First-principles data

1. glassy InGaZnO4, Zn atom (bonded to 5 O; 2.51 Å from the defect) at interstitial H (charge +1; as a hydroxyl; nearest metals Ga at 2.4 Å, Zn at 2.5 Å, Zn at 2.7 Å, Zn at 2.8 Å and Ga at 2.9 Å): DFT (r2SCAN) (remark: such values missed their lab check; a learned potential made the glass; includes a lasting rearrangement of the glass) ⁶⁷Zn quadrupole coupling constant (C_Q) 27.6 MHz, asymmetry parameter η of the electric field gradient tensor 0.29